Calculated properties

orthorhombic PtSi [Pnma], (001) surface, 11.9 Å film by RPBE → D(E) averaged from about 0.2 eV below to about 0.2 eV above EF 0.319 states/eV per atom
tellurium [Pm3̄m], (001) surface, 12.8 Å thin film by r2SCAN → D(E) averaged from about 0.2 eV below to about 0.2 eV above EF 0.523 states/eV per atom
GaMnNi₂ [I4/mmm], (100) surface, 5.6 Å thin film by r2SCAN → D(E) averaged from about 0.2 eV below to about 0.2 eV above EF 0.589 states/eV per atom, spin polarisation in the vicinity of the Fermi level -22.55 %, largest local spin magnetic moment μ_spin 4.102 μ_B
Al₅Ni₂PtRu₂ [P4/mmm], (110) surface, 4.3 Å thin film by r²SCAN+rVV10 (remark: doubtful) → D(E) averaged from about 0.2 eV below to about 0.2 eV above EF 0.614 states/eV per atom
MnP-type nickel monosilicide, (100) surface, 7.8 Å thin film by PBE → D(E) averaged from about 0.2 eV below to about 0.2 eV above EF 0.558 states/eV per atom
NiCoSi₂ [Pmn2₁], (100) surface, 9.4 Å thin film by LDA → D(E) averaged from about 0.2 eV below to about 0.2 eV above EF 0.425 states/eV per atom
manganese monoselenide, (001)-oriented film, film thickness ~10 Å by PBEsol → D(E) averaged from about 0.2 eV below to about 0.2 eV above EF 0.755 states/eV per atom, spin polarisation in the vicinity of the Fermi level -22.09 %, largest local spin magnetic moment μ_spin 3.843 μ_B
WTaSi₄ [Cmmm], (010) surface, 15.9 Å thin film by revPBE → D(E) averaged from about 0.2 eV below to about 0.2 eV above EF 0.350 states/eV per atom
ordered Ba₀.₈Sr₀.₂, (100)-oriented film, around 11 Å thick, {210} surface in the parent cubic setting, substitutional Ca on the outermost Ba sites by revPBE → D(E) averaged from about 0.2 eV below to about 0.2 eV above EF 0.834 states/eV per atom
PbGe [F4̄3m] by r2SCAN → D(E) averaged from about 0.2 eV below to about 0.2 eV above EF 0.163 states/eV per atom, average electron speed at the Fermi level 7.765 10⁵ m/s
BeCo2Si [Fm-3m], (110) surface, 3.8 Å film by LDA → D(E) averaged from about 0.2 eV below to about 0.2 eV above EF 0.922 states/eV per atom
Ag₃Au [P6₃/mmc] by PBEsol → D(E) averaged from about 0.2 eV below to about 0.2 eV above EF 0.306 states/eV per atom